Simulation summary

zincblende GaP, Cd_Ga-Zn_Ga associate, charge -1, spin 1/2, about Cs symmetry, nucleus: P with 4 Ga at 2.36 to 2.37 Å, 7.55 Å from the atom with the most spin by HSE06 hybrid DFT (remark: the isotropic part lacks core polarization) → principal ³¹P hyperfine value (smallest in size) 1.18 MHz, principal ³¹P hyperfine value (middle in size) 1.64 MHz, principal ³¹P hyperfine value (largest in size) 34.7 MHz